Computed values

- BaO₆SnW (P312): PBE0 V/N 15.7 Å³/atom
- Be₄FeTi (Cmmm): r2SCAN V/N 10.1 Å³/atom
- Ag₂BaMg₂ (P4/nmm): PBE V/N 27.3 Å³/atom
- Ge₂La₂MgPt (P3m1): PBE V/N 24.4 Å³/atom